{"compound": "O interstitial in amorphous In-Ga-Zn-O (In:Ga:Zn = 1:1:2)", "system": "at a site where it rests at charge 0 as a peroxide ion, with O bonded to Zn at 1.98 Å, In at 2.30 Å, In at 2.33 Å, and O bonded to Zn at 2.05 Å, Zn at 2.30 Å", "method": "r2SCAN", "remark": "a learned potential made the glass; not checked against measurements, and a related check on crystals missed; a single hole may be bound too weakly; one site in one model; the holes would rather be in the valence band", "effective correlation energy U [eV]": 0.59}
{"compound": "zinc blende Al0.67Sc0.33N doped with 2.08% In on the cation sites", "system": "fully relaxed, single Al31Sc16InN48 SQS", "method": "r2SCAN", "remark": "not checked against measurements", "energy relative to the wurtzite phase [meV per formula unit]": 98.5}
{"compound": "tetragonal rutile SnO2", "system": "Sn-site Y, lowest-energy configuration for each charge state", "method": "HSE06", "remark": "the supercell may bias an open shell's anisotropy; not checked against measurements", "transition level above the valence band top at a hydrostatic volume change of -1.5% (0/-1) [eV]": 0.527, "transition level above the valence band top at a hydrostatic volume change of +1.5% (0/-1) [eV]": 0.545, "transition level above the valence band top at -2% biaxial strain in the (001) plane (0/-1) [eV]": 0.536, "transition level above the valence band top at +2% biaxial strain in the (001) plane (0/-1) [eV]": 0.559, "transition level above the valence band top at -1% strain under uniaxial stress along [100] (0/-1) [eV]": 0.538, "transition level above the valence band top at +1% strain under uniaxial stress along [100] (0/-1) [eV]": 0.539}
{"compound": "TiAl3", "space_group": "I4/mmm", "system": "F_i diffusion, highest-energy transition state of (001) in-plane migration, F with 3 Al and 1 Ti neighbors", "method": "r2SCAN", "shortest F-Al distance [Å]": 1.84, "shortest F-Ti distance [Å]": 2.02, "distance of F from the nearest ideal Al site [Å]": 1.51, "length of F's hop [Å]": 1.35}
{"compound": "aqueous conversion of [Ga(CHN4)(H2O)5]²⁺ (octahedral, singlet, ligand bound by 1 ring N) to [Ga(CH2N4)(OH)(H2O)4]²⁺ (octahedral, singlet, ligand bound by 1 ring N, protonated at ring N)", "system": "balanced by liquid water; ligand, in any protonation state: tetrazolate", "method": "PBE0-D3(BJ)/SMD//B3LYP-D4 with no outer waters", "remark": "not checked against measurements", "standard Gibbs energy change at 25 °C [kJ/mol]": 0.4}
{"compound": "surface dissociation step CH3CH2CH2CH* + * → CH3CH2CH2C* + H* on Al/Rh-terminated RhAl(110)", "method": "harmonic transition-state theory on RPBE//rev-vdW-DF2", "log10 of the forward rate constant in s⁻¹ (200 °C)": 8.0, "log10 of the forward rate constant in s⁻¹ (300 °C)": 8.9, "log10 of the forward rate constant in s⁻¹ (400 °C)": 9.6, "log10 of the backward rate constant in s⁻¹ (300 °C, per site at unit coverages)": 5.3}
{"compound": "MgAl2O4 spinel", "space_group": "Fd-3m", "system": "interstitial Cl, with the pure elements as reservoirs", "method": "r2SCAN with HSE06 band edges", "remark": "a lower state may be missing; not converged with the cell's size; the guest may have taken a host atom's site; not checked against measurements", "formation energy with Fermi level in mid gap [eV]": 6.32, "most stable charge with Fermi level in mid gap [e]": 0.00}
{"compound": "monoclinic HfO2(001) on amorphous SiO2", "system": "O atom (bonded to 1 H at 0.97 Å and 2 Si at 1.74 to 1.75 Å; bonded to the added H; 6.3 Å into the amorphous SiO2 from the interface) at interstitial H (charge +1; 6.7 Å into the amorphous SiO2 from the interface) in a stack", "method": "HSE06", "remark": "one small model of the interface", "intrinsic-atomic-orbital (IAO) charge of O (ground state) [e]": -0.76}
{"compound": "the gas-phase dissociative electron attachment e⁻ + SnCl3(OtBu) → SnCl2(OtBu) + Cl⁻", "method": "r2SCAN-D4//ωB97X-D3(BJ)", "remark": "not checked against measurements", "thermochemical threshold energy at 0 K [eV]": -0.07}
{"compound": "clean NiSi(010) slab (Miller indices referred to the Pnma cell with b shortest)", "system": "Ti atom (in Cl3Ti; bonded to 3 Cl, and to 3 Si and 4 Ni of the surface) of reacted TiCl4 (split into Cl3Ti (on Ni and Si) and Cl (on Si)), surface coverage 0.89 nm⁻²", "method": "PBEsol ΔSCF on r2SCAN+rVV10 geometries", "remark": "not checked against measurements; the thin slab distorts; the surface is metastable, as it has a lower form; other products may be lower; less sure for a transition metal in a compound", "core-level Ti 2p3/2 binding-energy shift (relative to Ti bonded to 4 Cl in gaseous TiCl4, after adding the adsorbate-free surface's work function) [eV]": -5.32}
{"compound": "CoAl", "space_group": "Pm-3m", "system": "free-standing 1.2 nm thick (110) film, 6 atomic layers, with 8.9 Cl atoms/nm² adsorbed in an ordered layer on the top face, 300 K, current along [1-10]", "method": "RPBE on rescaled PBEsol geometries", "remark": "not checked against measurements; the adsorbed atoms are so close that they probably repel and overlap", "ballistic conductance per width (Fermi level shifted by -0.2 eV) [G₀/nm]": 6.53, "ballistic conductance per width (Fermi level shifted by -0.1 eV) [G₀/nm]": 5.56, "ballistic conductance per width (Fermi level shifted by +0.1 eV) [G₀/nm]": 4.87, "ballistic conductance per width (Fermi level shifted by +0.2 eV) [G₀/nm]": 5.27}
{"compound": "solid SbI3", "system": "molecular crystal, space group R-3, 2 formula units per primitive cell", "method": "r2SCAN-D4//rev-vdW-DF2", "remark": "the same calculation in rev-vdW-DF2 missed its lab check on differences between like compounds; melting and decomposition are ignored; the crystal's bond lengths may be wrong, to judge by measurements; the molecule's bonding changes as it leaves the crystal", "log10 of the vapor pressure in Pa (25 °C)": -1.2, "log10 of the vapor pressure in Pa (200 °C)": 4.6, "log10 of the vapor pressure in Pa (250 °C)": 5.5, "log10 of the vapor pressure in Pa (300 °C)": 6.3, "sublimation temperature at a vapor pressure of 1 Torr [K]": 378}
{"compound": "cubic diamond (C)", "system": "substitutional N atom next to a monovacancy, lowest-energy configuration for each charge state", "method": "HSEsol", "relaxation volume (charge 0) [Å³]": -0.1, "slope of the formation energy with tensile biaxial strain in the (001) plane (charge 0, minimum over orientations) [meV/%]": -46, "slope of the formation energy with tensile biaxial strain in the (001) plane (charge 0, maximum over orientations) [meV/%]": 30, "slope of the formation energy with tensile strain under uniaxial stress along [110] (charge 0, minimum over orientations) [meV/%]": -45, "slope of the formation energy with tensile strain under uniaxial stress along [110] (charge 0, maximum over orientations) [meV/%]": 74}
{"compound": "gallium zinc oxide (amorphous, 1 Ga per 2 Zn)", "system": "Zn atom (bonded to 3 O; to 4 O without the defect; 2.01 Å from the defect) at an O vacancy (charge 0; the missing O was bonded to 1 Ga and 2 Zn; nearest metals Ga at 1.5 Å, Zn at 1.6 Å, Zn at 2.0 Å, Ga at 3.1 Å and Zn at 3.6 Å)", "method": "r2SCAN", "remark": "such values missed their lab check; a learned potential made the glass", "quadrupole coupling C_Q of ⁶⁷Zn [MHz]": 28.4, "field-gradient asymmetry η": 0.45}
{"compound": "gas-phase reaction W(OtBu)6 + NH3 → W(NH2)(OtBu)5 + tBuOH", "method": "ωB97M-V//PBE0-D3(BJ)", "remark": "not checked against measurements; the barrier from the reactants' complex may be much higher", "activation enthalpy at 298 K (one step, from separated reactants) [kJ/mol]": 183.3, "Gibbs energy of activation at 298 K and 1 bar (one step, from separated reactants) [kJ/mol]": 241, "Gibbs energy of activation at 500 K and 1 bar (one step, from separated reactants) [kJ/mol]": 279, "Gibbs energy of activation at 700 K and 1 bar (one step, from separated reactants) [kJ/mol]": 315}
{"compound": "XeF2 on the Si(100)-(2×1):H surface, one H on every dimer atom", "system": "associative (non-dissociative) adsorption at 0.85 nm⁻²", "method": "r2SCAN+rVV10", "remark": "at best metastable, as a reacted form is lower in r2SCAN+rVV10", "net Bader charge on the adsorbate [e]": -0.03, "vacuum level shift on adsorption [eV]": -0.01}
{"compound": "reaction Ru(CH3)Cp(CO)2(g) + 6 HCOOH(g) → Ru(s) + 14 CO(g) + 10 H2(g)", "method": "ωB97M-V with measured sublimation enthalpies", "remark": "this method missed its lab check", "reaction enthalpy at 298 K [eV]": 9.75}
{"compound": "amorphous InGaZnO4 with an O vacancy, quenched at a rate of 270 K/ps", "system": "168-atom supercell, sample 7", "method": "HSE06", "remark": "a learned potential made the glass; not checked against measurements; the RPA puts such levels lower in energy; corrected for the glass's own relaxation", "transition level below conduction band (+2/0, between each charge's most stable site) [eV]": -0.24}
{"compound": "O interstitial in amorphous In-Ga-Zn-O (In:Ga:Zn = 5:1:3)", "system": "at a site where it rests at charge 0 as a peroxide ion, with O bonded to Zn at 2.02 Å, Zn at 2.10 Å, In at 2.23 Å, and O bonded to Zn at 2.00 Å, In at 2.31 Å, Fermi level at the conduction band minimum, against ½O2", "method": "HSE06", "remark": "a learned potential made the glass; not checked against measurements, and a related check on crystals missed; one site in one model", "formation energy (charge 0) [eV]": 0.69, "formation energy (charge -2) [eV]": -1.01}
{"compound": "Ta_Mo–H_ad complex in free-standing monolayer 2H-MoS2", "method": "rev-vdW-DF2", "most stable charge with Fermi level in mid gap [e]": 0.00}
{"compound": "SiOCH model surface of methylated a-SiO2 (2.8 Si-CH3/nm², 1.4 OH/nm²)", "system": "reaction O-H* + SiH2(NEt2)2 → O-SiH2(NEt2)* + HNEt2 (SiH2(NEt2)2 = bis(diethylamino)silane) at a full inhibitor layer of (dimethylamino)trimethylsilane (bound by SiMe3(NMe2) + H* → SiC3H9* + C2H7N; 0.7 per nm²), A = 1.45 nm², P = 10 Pa", "method": "transition-state theory on ωB97M-V//r2SCAN+rVV10", "remark": "not checked against measurements; a higher saddle may lie on the way; an unconfirmed saddle; one patch of a glass that a learned potential made; the by-product is still bonded; the slab may have a lower form; with estimated vibrations", "log10 of the reverse rate constant in s⁻¹ (250 °C)": 3.6}
{"compound": "bare Ru(0001) vs. a-SiO2 (4.1 OH/nm²)", "system": "initial uptake of tricarbonyl(trimethylenemethane)ruthenium after the inhibitor 1,3-dimethylimidazol-2-ylidene (100 Pa; a full layer wherever it stays), precursor gas at 10 Pa", "method": "transition-state theory on rev-vdW-DF2//r2SCAN+rVV10 (no better than guessing on published processes)", "remark": "this method missed its lab check on sticking probabilities; first steps on ideal surfaces, not a film's selectivity; one patch of a glass that a learned potential made; the limits are for a further step that takes 1 s or no time; the reference surface relaxed to a lower form; the slab has a lower form; this approach missed its lab check on selectivity; uptake on Ru(0001) may be too low; uptake on SiO2 may be too high", "lower limit of log10 of the uptake rate on Ru(0001) over that on SiO2 (150 °C)": -36.2, "lower limit of log10 of the uptake rate on Ru(0001) over that on SiO2 (250 °C)": -29.2, "lower limit of log10 of the uptake rate on Ru(0001) over that on SiO2 (350 °C)": -28.1, "upper limit of log10 of the uptake rate on Ru(0001) over that on SiO2 (150 °C)": -34.3, "upper limit of log10 of the uptake rate on Ru(0001) over that on SiO2 (250 °C)": -25.4, "upper limit of log10 of the uptake rate on Ru(0001) over that on SiO2 (350 °C)": -24.1}
{"compound": "gaseous HfF4(NHMe2)⁻", "system": "doublet, anion of: (dimethylamine)tetrafluorohafnium", "method": "ωB97X-D3(BJ)", "remark": "the ion is at best metastable", "largest F-Hf-N angle [degrees]": 173}
{"compound": "gas-phase ligand exchange SiHCl3 + Al(N(CH3)2)3 → SiCl3N(CH3)2 + AlH(N(CH3)2)2", "method": "transition-state theory with Eckart tunneling on ωB97M-V//ωB97X-D3(BJ)", "remark": "not checked against measurements; part of the path wasn't followed, so the barrier may be higher; a far lower saddle may exist", "log10 of the rate constant in cm³ molecule⁻¹ s⁻¹ (100 °C, high-pressure limit)": -17.3, "log10 of the rate constant in cm³ molecule⁻¹ s⁻¹ (200 °C, high-pressure limit)": -16.9, "log10 of the rate constant in cm³ molecule⁻¹ s⁻¹ (300 °C, high-pressure limit)": -16.7, "log10 of the rate constant in cm³ molecule⁻¹ s⁻¹ (400 °C, high-pressure limit)": -16.5}